Simulation summary

LuAl2GaO6 (space group R3) | DFT-r2SCAN | density: 6.591 g/cc | mean nearest-neighbour distance: 1.918 Å | length of lattice vector a: 5.030 Å | cell length c: 13.62 Å | ⟨dNN⟩ (Lu site, 6-fold coordination): 2.230 Å